{"formula": "Au6Pd2Ta", "sg": "C2/m, no. 12", "xc": "r²SCAN", "incompressibility [GPa]": 167}
{"formula": "silver(I) dicyanamide (AgC2N3)", "sg": "P3121, no. 152", "xc": "r2SCAN+rVV10", "incompressibility [GPa]": 22}
{"formula": "RhAlBiO6", "sg": "P-31c, no. 163", "xc": "r²SCAN", "incompressibility [GPa]": 150}
{"formula": "Ti3Au4Sn4", "sg": "I-42m", "xc": "r²SCAN", "incompressibility [GPa]": 106}
{"formula": "Ga2Pt9Zr", "sg": "P4/mmm, no. 123", "xc": "r²SCAN", "incompressibility [GPa]": 237}
{"formula": "In2YCaTe4", "sg": "P2/m, no. 10", "xc": "r2SCAN+rVV10", "incompressibility [GPa]": 38}
{"formula": "Pd2NbTe3", "sg": "P21/m, no. 11", "xc": "r2SCAN+rVV10", "incompressibility [GPa]": 38}
{"formula": "Co2MnGa", "sg": "P4/mmm", "xc": "r²SCAN", "incompressibility [GPa]": 185}
{"formula": "GaPt3Ca3", "sg": "Cmcm, no. 63", "xc": "r²SCAN", "incompressibility [GPa]": 78}
{"formula": "GaCo5", "sg": "C2/m, no. 12", "xc": "r²SCAN", "incompressibility [GPa]": 189}
{"formula": "Pt5Rh2Ni5", "sg": "C2/m, no. 12", "xc": "r²SCAN", "incompressibility [GPa]": 235}
{"formula": "Hf2MnRh", "sg": "P4/mmm", "xc": "r²SCAN", "incompressibility [GPa]": 186}